Calculated properties

Calculations on the (110) face of Sc-Hf-Ru-Co compound ScHfRuCo in P4mm (8.9 Å thick) with DFT (PBEsol) yield a nearest-neighbor distance averaged over all atoms of 2.601 Å, a slab thickness between the outermost nuclei of 6.805 Å and a shortest interatomic distance of 2.496 Å.
With hybrid DFT (HSE06), we obtain for the (110) surface of SrCaHgP2 in Cmc21 (12.3 Å film) a nearest-neighbor distance averaged over all atoms of 2.705 Å, a slab thickness between the outermost nuclei of 11.61 Å and a shortest interatomic distance of 2.498 Å.
With DFT (r2SCAN), we obtain for the (11-20) face of zirconium tantalum molybdenum carbide Zr2TaMoC4 in R3m (6.4 Å thick) a nearest-neighbor distance averaged over all atoms of 2.099 Å, a slab thickness between the outermost nuclei of 4.838 Å and a shortest interatomic distance of 1.978 Å.
With DFT (r2SCAN), we obtain for the (001) face of V-Ni compound V3Ni2 in I4/mmm (9.5 Å thick) a nearest-neighbor distance averaged over all atoms of 2.506 Å, a slab thickness between the outermost nuclei of 7.322 Å and a shortest interatomic distance of 2.506 Å.
With DFT (PBEsol), we obtain for a film with its surfaces parallel to the (111) planes of chromium platinum boride Cr2Pt6B (thickness t ≈ 14 Å (ordered-cell indices), W substitution at the outermost Cr sites) a nearest-neighbor distance averaged over all atoms of 2.236 Å, a vertical distance between the top and bottom atoms of 11.91 Å and a first-neighbor distance from a substitutional site to the film's host atoms of 2.664 Å.
Calculations on the (001) surface of La4YSe5 in I4/m (11.9 Å film) with DFT (r2SCAN) yield a nearest-neighbor distance averaged over all atoms of 2.941 Å, a slab thickness between the outermost nuclei of 9.504 Å and a shortest interatomic distance of 2.816 Å.
Calculations on the (101) face of Ti-V-Ga compound Ti4VGa5 in P4/mmm (8.1 Å thick) with DFT (r2SCAN) (remark: doubtful) yield a nearest-neighbor distance averaged over all atoms of 2.664 Å, a slab thickness between the outermost nuclei of 7.394 Å and a shortest interatomic distance of 2.539 Å.
Calculations on the (11-20) face of Ru-Ni compound Ru5Ni3 in P-6m2 (6.6 Å thick) with DFT (r2SCAN) yield a nearest-neighbor distance averaged over all atoms of 2.456 Å, a slab thickness between the outermost nuclei of 5.160 Å and a shortest interatomic distance of 2.374 Å.
Calculations on the (11-20) face of titanium molybdenum carbide Ti3MoC4 in R-3m (6.1 Å thick) with DFT (r2SCAN) yield a nearest-neighbor distance averaged over all atoms of 2.023 Å, a slab thickness between the outermost nuclei of 4.608 Å and a shortest interatomic distance of 1.978 Å.
Calculations on the (100) face of calcium lead telluride Ca4PbTe5 in I4/mmm (9.0 Å thick) with hybrid DFT (HSE06) yield a nearest-neighbor distance averaged over all atoms of 3.067 Å, a slab thickness between the outermost nuclei of 7.296 Å and a shortest interatomic distance of 3.028 Å.
With hybrid DFT (HSE06), we obtain for the (11-20) face of cesium lutetium telluride CsLuTe2 in R-3m (8.8 Å thick) a nearest-neighbor distance averaged over all atoms of 3.161 Å, a slab thickness between the outermost nuclei of 7.628 Å and a shortest interatomic distance of 2.884 Å.
Calculations on the (010) face of Ni-Bi compound NiBi3 in Pnma (10.2 Å thick) with DFT (PBEsol) yield a nearest-neighbor distance averaged over all atoms of 2.594 Å, a slab thickness between the outermost nuclei of 8.400 Å and a shortest interatomic distance of 2.517 Å.
With DFT (PBEsol), we obtain for the (11-20) face of samarium thallium sulfide SmTlS2 in R-3m (4.1 Å thick) a nearest-neighbor distance averaged over all atoms of 2.702 Å, a slab thickness between the outermost nuclei of 2.037 Å and a shortest interatomic distance of 2.640 Å.
Calculations on the (11-20) face of Mg-Ag-Sn compound Mg4Ag3Sn in R-3m (4.7 Å thick) with DFT (r2SCAN) yield a nearest-neighbor distance averaged over all atoms of 2.837 Å, a slab thickness between the outermost nuclei of 2.724 Å and a shortest interatomic distance of 2.764 Å.
Calculations on the (100) face of scandium zirconium oxide Sc6Zr2O in C2/m (5.8 Å thick) with DFT (r2SCAN) yield a nearest-neighbor distance averaged over all atoms of 2.590 Å, a slab thickness between the outermost nuclei of 3.686 Å and a shortest interatomic distance of 2.174 Å.
Calculations on the (001) face of uranium manganese phosphide UMn4P2 in P42/mnm (3.6 Å thick) with DFT (PBEsol) (remark: doubtful) yield a nearest-neighbor distance averaged over all atoms of 2.287 Å, a slab thickness between the outermost nuclei of 2.621 Å and a shortest interatomic distance of 2.237 Å.
Calculations on the (100) face of cesium silver cadmium telluride CsAgCdTe2 in I-4m2 (9.1 Å thick) with DFT (r2SCAN) yield a nearest-neighbor distance averaged over all atoms of 3.009 Å, a slab thickness between the outermost nuclei of 10.11 Å and a shortest interatomic distance of 2.709 Å.
Calculations on the (010) face of zirconium titanium germanide Zr2Ti3Ge4 in P21/c (6.9 Å thick) with DFT (r2SCAN) yield a nearest-neighbor distance averaged over all atoms of 2.612 Å, a slab thickness between the outermost nuclei of 5.564 Å and a shortest interatomic distance of 2.560 Å.
With DFT (PBEsol), we obtain for the (110) face of strontium tin sulfide Sr2SnS3 in C2/c (10.8 Å thick) a nearest-neighbor distance averaged over all atoms of 2.704 Å, a slab thickness between the outermost nuclei of 10.14 Å and a shortest interatomic distance of 2.515 Å.
Calculations on a film with its surfaces parallel to the (10-10) planes of cadmium oxide CdO (~13 Å thick, outermost O replaced by S) with DFT (PBEsol) yield a nearest-neighbor distance averaged over all atoms of 2.203 Å, a vertical distance between the top and bottom atoms of 11.81 Å and a first-neighbor distance from a substitutional site to the film's host atoms of 2.427 Å.
Calculations on the (11-20) face of Ba-Pt compound BaPt in P63/mmc (7.5 Å thick) with DFT (r2SCAN) yield a nearest-neighbor distance averaged over all atoms of 2.899 Å, a slab thickness between the outermost nuclei of 5.078 Å and a shortest interatomic distance of 2.731 Å.
Calculations on a film with its surfaces parallel to the (10-10) planes of Mg-Rh-Cu-In compound Mg3RhCu2In3 (thickness t ≈ 13 Å (ordered-cell indices), Cd substitution at the outermost In sites) with DFT (PBEsol) yield a nearest-neighbor distance averaged over all atoms of 2.682 Å, a vertical distance between the top and bottom atoms of 11.43 Å and a first-neighbor distance from a substitutional site to the film's host atoms of 2.669 Å.
Calculations on the (100) surface of PtNi4Cu4 in I4/mmm (7.6 Å film) with DFT (PBEsol) yield a nearest-neighbor distance averaged over all atoms of 2.443 Å, a slab thickness between the outermost nuclei of 6.130 Å and a shortest interatomic distance of 2.425 Å.
With DFT (r2SCAN), we obtain for the (010) face of Sc4BBrCl4 in C2/m (7.1 Å thick) a nearest-neighbor distance averaged over all atoms of 2.397 Å, a slab thickness between the outermost nuclei of 6.000 Å and a shortest interatomic distance of 2.205 Å.